{"formula": "clean Cu(100)", "case": "inhibitor layer of (dimethylamino)trimethylsilane (bound by SiMe3(NMe2) → SiC5H14N* + ½ H2), 1.01 nm² supercell", "xc": "RPBE//r2SCAN+rVV10", "remark": "r2SCAN+rVV10 missed its lab check on layers' densities and losses; the full layer is unfavourable at 200 °C and 100 Pa", "ΔE per molecule added, θ = 1 → 2 nm⁻² [eV]": 1.94}